First-principles data

compound, case, functional, remark, nuclear quadrupole coupling constant C_Q of ⁷¹Ga [MHz], asymmetry parameter of the nuclear quadrupole interaction
amorphous InGaZnO4 with a low mass density of 5.53 g cm⁻³, "Ga atom (bonded to 4 O; 2.31 Å from the defect) at interstitial H (charge -1; as a hydroxyl; nearest metals Ga at 2.3 Å, Zn at 2.6 Å, In at 2.8 Å, In at 2.8 Å and Zn at 2.9 Å)", r²SCAN, "such values missed their lab check; a learned potential made the glass; it may ionize in a larger cell; metals trap two of the electrons, and in HSE06 such forms are almost never as stable as charge +1; includes a lasting rearrangement of the glass", -19.8, 0.84